Computed values

| crystal | system | method | remark | (+1/-1) level's depth below the conduction band minimum [eV] |
|---|---|---|---|---|
| substitutional fluorine impurity (F_O) in amorphous InGaZnO4 prepared by melt quenching at 3 K/ps | original O-site coordination: 1 Zn + 3 In at 1.97, 2.10, 2.27 and 2.45 Å, respectively | DFT-HSE06 | a learned potential made the glass; not checked against measurements; one site in one model; includes a lasting rearrangement of the glass | -0.50 |